compound	space group	functional	result
Hf4CN2	C2/m, #12	r2SCAN	unscreened plasma energy of free electrons 3.86 eV; least unscreened plasma energy over polarisations 3.43 eV; lowest plasmon 16.24 eV; sunlight absorbed by an opaque piece 50 %; daylight through a 10 nm film 33 %; width of hyperbolic range 0.00 eV
Li3TiPt4	I4/mmm	r2SCAN	electrons per atom (filled shells, Ti 3d) 2.8; band centre from the Fermi level (filled shells, Ti 3d) -3.28 eV; electrons per atom (filled shells, Pt 5d) 9.1; band centre from the Fermi level (filled shells, Pt 5d) -3.46 eV
Ba5Te4Se	Immm, #71	r2SCAN+rVV10	elastic constant (C44) 12.4 GPa; elastic constant (C55) 36.0 GPa; elastic constant (C66) 12.5 GPa
Ba2Ir4Sn3Sb	P-4m2, #115	r2SCAN	bulk modulus 108 GPa
Ca3LaAl8	R3m, #160	r2SCAN	interband ε2 (0.5 eV) 111; interband ε2 (0.75 eV) 55; interband ε2 (1 eV) 29; interband ε2 (1.25 eV) 23; interband ε2 (1.5 eV) 26; interband ε2 (2 eV) 21
Ca2Al3Ge	Pmm2	r2SCAN	field gradient Vzz (Ge) -1.61 ×10²¹ V/m²; field gradient's asymmetry (Ge) 0.78; quadrupole coupling size (Ge) 7.65 MHz; highest NQR line (Ge) 1.21 MHz
WPd6In	P4/mmm, #123	r2SCAN	volume 15.4 Å³/atom
Co4Ni15Al	P4/mmm	r2SCAN	magnetisation 0.98 T; spin polarisation at Fermi level -69 %
SmTiGe	I4/mmm	r2SCAN	mean Bader charge (Sm) 1.30 e; mean Bader charge (Ti) 0.75 e; mean Bader charge (Ge) -2.05 e
YSc3Ag2	Pmc21	r2SCAN	mean Bader charge (Y) 1.42 e; mean Bader charge (Sc) 1.34 e; mean Bader charge (Ag) -2.72 e
RbAs2S4	P-1, #2	r2SCAN + spin-orbit coupling	valence spin splitting 0.00 meV; valence spin splitting coefficient α 0.00 eV Å; conduction spin splitting 0.00 meV; conduction spin splitting coefficient α 0.00 eV Å
Sr3Pd2Zn9	Immm, #71	r2SCAN	plasma frequency 4.35 eV; rms Fermi velocity 5.59 ×10⁵ m/s; resistivity times mean free path 15.7 ×10⁻¹⁶ Ω m²; lowest plasma frequency 3.64 eV; highest plasma frequency 5.14 eV; resistivity times mean free path along best axis 11.2 ×10⁻¹⁶ Ω m²